DFT results

Compound	Space group	Case	Theory	Remark	Result
Ba2InSn	P21/m	(100) facet, terminated by In over Ba, from the bulk band edges	DFT-r2SCAN	-	electron affinity χ 2.96 eV
Au0.746Al0.254	Fm-3m	random solid solution	DFT-r2SCAN	The cell didn't keep the structure that is given, since its atoms lie 0.47 Å (rms) from their sites, so its values are those of a distorted form	mean atomic volume 17.3 Å³ per atom
BaSr2MgSi2O8	P-3m1	Al substituting for Si (AlSi), defect formation energy minimized over growth conditions	r²SCAN with HSE06 band edges	-	midgap formation energy -0.42 eV
Cu3Se2	P-421m	(110) facet, terminated by half a plane of Cu over Cu2Se2	DFT-r2SCAN	-	work function Φ 5.25 eV
SmRhIn	P-62m	(11-21) surface, ending in RhIn over Sm	DFT-r2SCAN	-	work function Φ 3.92 eV
Sr6Fe(CN2)2N3	P21212	(010) surface, ending in half a plane of N over C, N, Sr, Sr, SrN, FeN, SrN, Sr, Sr, N, C, 2 N and C, from the bulk band edges	DFT-HSE06	-	electron affinity χ 1.35 eV
Rb2SnAs2	Ibam	(010) facet, terminated by Rb over As, from the bulk band edges	r²SCAN+rVV10	-	ionization potential (IP) 2.94 eV
Ge2SeS	Pmc21	F on S's site	r²SCAN+rVV10 with HSE06 band edges	-	(+/-) charge transition level above the VBM 0.84 eV; (+/-) charge transition level below the CBM 0.71 eV
C15 LaRu2	Fd-3m	(100) facet, terminated by 2 Ru over La	DFT-r2SCAN	-	work function Φ 3.58 eV
ZB GaAs	-	Ga-Li pair (Ga_As–Li_i)	DFT-r2SCAN	-	(+/0) charge transition level above the VBM 0.00 eV; (0/-) charge transition level above the VBM 0.23 eV
ordered TiGe0.125Si0.875	P-1	(1-11) facet, terminated by 4 Si over 4 Ti	DFT-r2SCAN	-	surface formation energy 1.55 J m⁻²
V2O5	C2/m	interstitial vanadium, atomic chemical potentials pinned by the products of host decomposition	r²SCAN+rVV10 with HSE06 band edges	further charges may be stable	defect formation energy ΔH_D,q (q = +5, E_F = E_V) -7.76 eV; defect formation energy ΔH_D,q (q = +4, E_F = E_V) -5.68 eV; defect formation energy ΔH_D,q (q = +3, E_F = E_V) -4.26 eV; defect formation energy ΔH_D,q (q = +2, E_F = E_V) -2.29 eV
CuCrZrS4	Imma	(001) facet, terminated by 2 S over 2 Zr, from the bulk band edges	DFT-HSE06	-	electron affinity χ 4.96 eV
Ga2Te3	Cc	Sb substituting for Te (SbTe), 4a site at (0.17, 0.08, 0.39)	r²SCAN+rVV10 with HSE06 band edges	-	(0/-) charge transition level above the VBM 0.03 eV; (0/-) charge transition level below the CBM 1.32 eV
RhTe6I3	R-3c	F on I's site	r²SCAN+rVV10 with HSE06 band edges	-	FWHM at room temperature of the luminescence from hole capture by a centre of charge -2 0.32 eV
ordered Sb2Se0.75S2.25	P-1	Se-on-S antisite (SeS), 2i site at (0.06, 0.06, 0.38)	DFT-HSE06	-	(2+/0) charge transition level above the VBM 0.16 eV; (2+/0) charge transition level below the CBM 1.52 eV; (0/2-) charge transition level above the VBM 1.52 eV; (0/2-) charge transition level below the CBM 0.16 eV